Formula; Symmetry; Method; Result
molybdenum oxide Mo2O3; Immm, orthorhombic; r2SCAN+U; density 6.37 g/cm³
BaCoTe3; P21/c; DFT-r2SCAN; "density 6.09 g/cm³; energy above competing phases 42 meV/atom; cohesive energy 3.62 eV/atom; states at Fermi level 0.32 per eV per atom"